First-principles data

[PBE0-D3(BJ)/SMD//B3LYP-D4] F⁻-induced Si–O bond scission in the SiO2 model cluster Si(OSiH3)3-OH in water, 3 further explicit waters, etchant at 1 mol/L, associative path (remark: this method missed its lab check; the change with temperature is unreliable): log10 of the per-bond transition state theory rate in s⁻¹ at 80 °C in 1 M etchant = -2.5
[LC-ωPBE-D3(BJ)/SMD//B3LYP-D4] wet-etch step in which aqueous HF2⁻ and NH4⁺ together break the Si-O bond of the SiO2 model Si(OSiH3)3-OH, 3 further explicit waters, etchant at 1 mol/L, its parts already together, associative path (remark: this method missed its lab check; the change with temperature is unreliable): base-10 logarithm of the per-bond Eyring rate in s⁻¹ at 80 °C and a pre-associated etchant concentration of 1 mol L⁻¹ = 2.8
[PBE0-D3(BJ)/SMD//B3LYP-D4] HF2⁻-mediated Si–O bond scission in the SiO2 model cluster Si(OH)F2-OSiH3 in water, 1 further explicit water, etchant at 1 mol/L, associative path (remark: this method missed its lab check; the change with temperature is unreliable; with so few waters the separated reactants lie too high, so the etchant seems too reactive): log10 of the per-bond transition state theory rate in s⁻¹ at 80 °C in 1 M etchant = 6.3
[r2SCAN-D4/SMD//B3LYP-D4] aqueous cleavage of the Si-O bond of SiH2(SiH3)-OH (a cluster model of silicon) by F⁻, 3 further explicit waters, etchant at 1 mol/L, associative path (remark: this method missed its lab check; the change with temperature is unreliable; rough, as its top isn't a saddle): log10 of the per-bond transition state theory rate in s⁻¹ at 80 °C in 1 M etchant = 0.1
[DLPNO-CCSD(T)/CBS//B3LYP-D4 plus ωB97M-V/SMD solvation] aqueous-phase Si–C scission by HF2⁻ in the Si(OH)3-CH2SiH3 cluster model of SiC or SiCO, no further explicit waters, etchant at 1 mol/L, associative path (remark: this method missed its lab check; the change with temperature is unreliable; B3LYP-D4 and ωB97M-V disagree, so the saddle may be misplaced; with so few waters the separated reactants lie too high, so the etchant seems too reactive): log10 of the per-bond transition state theory rate in s⁻¹ at 80 °C in 1 M etchant = -5.8
[r2SCAN-D4/SMD//B3LYP-D4] Zn–O bond scission in Zn(OH)(H2O)2–OZn(OH)(H2O)2 by the H2PO4⁻ ion in water (cluster model of In-, Ga-, Zn- or Sn-based oxides like IGZO or ITO), 3 further explicit waters, etchant at 1 mol/L, a path on which the metal first binds the new group (remark: this method missed its lab check; the change with temperature is unreliable; the metal has fewer neighbors than in many solids, so may react far more easily than its film; the metal may hold too few waters; ωB97M-V's barriers on metals are below measured ones; forms with a further bridge, which can be much lower, were left out): log10 of the per-bond transition state theory rate in s⁻¹ at 80 °C in 1 M etchant = 9.0, log10 of the per-bond transition state theory rate in s⁻¹ at 160 °C in 1 M etchant = 9.7
[r2SCAN-D4/SMD//B3LYP-D4] oxidation of the Si–H bond in the silicon cluster model Si(SiH3)(OH)2–H by peracetic acid in water, 3 further explicit waters, etchant at 1 mol/L, multistep oxidation (remark: this method missed its lab check; the change with temperature is unreliable): log10 of the per-bond transition state theory rate in s⁻¹ at 80 °C in 1 M etchant = 3.3
[r2SCAN-D4/SMD//B3LYP-D4] water-induced Si–O bond scission in aqueous Si(OSiH3)2(OH)-OSiH3 (a molecular model of SiO2), 3 further explicit waters, in pure water, associative path (remark: this method missed its lab check; the change with temperature is unreliable): common logarithm of the transition-state theory (TST) rate per bond per second in pure water at 80 °C = 0.7, common logarithm of the transition-state theory (TST) rate per bond per second in pure water at 160 °C = 1.2